1. tetragonal YCuOSe (P4/nmm), Cu-site Ni, 1 out of 8: PBEsol theoretical widest gap near the Fermi level 0.940 eV, theoretical gap between filled and empty levels 0.000 eV; vs lab value: undoped YCuOSe (P4/nmm): optical gap = 2.58 eV (polycrystal, bulk sample)